{"formula": "alpha-quartz germanium dioxide", "sg": "No. 152", "xc": "r2SCAN", "energy per atom referenced to the P3221 structure [meV atom⁻¹]": 0.00}
{"formula": "sulfur (S)", "sg": "No. 152", "xc": "LDA", "energy per atom referenced to the P3221 structure [meV atom⁻¹]": -0.01}
{"formula": "SnO2", "sg": "P3121", "xc": "r2SCAN", "energy per atom referenced to the P3221 structure [meV atom⁻¹]": 0.01}
{"formula": "selenium (Se)", "sg": "No. 221", "xc": "CHGNet 0.3.0 (machine-learned potential)", "remark": "doubtful: it includes the strain energy of another functional's geometry", "energy per atom referenced to the P3221 structure [meV atom⁻¹]": 254.9}
{"formula": "NaCl-type mercury telluride", "xc": "MS2", "remark": "doubtful: it includes the strain energy of another functional's geometry", "energy per atom referenced to the P3221 structure [meV atom⁻¹]": 44.98}
{"formula": "alpha-cristobalite SiO2", "sg": "P41212", "xc": "r2SCAN", "energy per atom referenced to the P3221 structure [meV atom⁻¹]": 6.72}
{"formula": "rock-salt HgS", "sg": "Fm-3m", "xc": "LDA (VWN)", "remark": "doubtful: it includes the strain energy of another functional's geometry", "energy per atom referenced to the P3221 structure [meV atom⁻¹]": 83.15}
{"formula": "tellurium (Te)", "sg": "No. 12", "xc": "PET-MAD-S 1.6 (machine-learned potential)", "energy per atom referenced to the P3221 structure [meV atom⁻¹]": 56.14}